HISS run on (0 0 1)-oriented Be1 Li1 N1 surface (space group P21/c), d_slab = 9.4 Å (remark: doubtful: it includes the strain energy of another functional's geometry) finished: surface energy per unit area = 2.8 J/m²
DFT-PBEsol run on (1 0 0)-oriented Ge1 Mg1 Sr1 surface (space group Pnma), d_slab = 15.5 Å finished: surface energy per unit area = 1.1 J/m²
DFT-r2SCAN run on La2Ni3Ge (space group P-6m2), (11-20) surface, 6.1 Å film finished: surface energy per unit area = 1.4 J/m²
DFT-HSE06 run on (1 0 0)-oriented Al2 Sc1 Si1 surface (space group I-4m2), d_slab = 3.9 Å (remark: doubtful: it includes the strain energy of another functional's geometry) finished: surface energy per unit area = 1.3 J/m²
DFT-HSE06 run on BaMgAgGa (space group R3m), (11-20) surface, 9.4 Å film (remark: doubtful: it includes the strain energy of another functional's geometry) finished: surface energy per unit area = 0.6 J/m²
DFT (LDA) run on La3Fe2B2N3 (space group I4/mmm), (100) surface, 3.6 Å film (remark: doubtful: it includes the strain energy of another functional's geometry) finished: surface energy per unit area = 1.7 J/m²
DFT-HSE06 run on (10-10)-oriented Co1 Rh2 surface (space group P-3m1), d_slab = 6.8 Å (remark: doubtful: it includes the strain energy of another functional's geometry) finished: surface energy per unit area = 2.0 J/m²
DFT-r2SCAN run on (1 1 0)-oriented Al1 Mg1 Pt2 surface (space group P4/mmm), d_slab = 4.1 Å finished: surface energy per unit area = 1.6 J/m²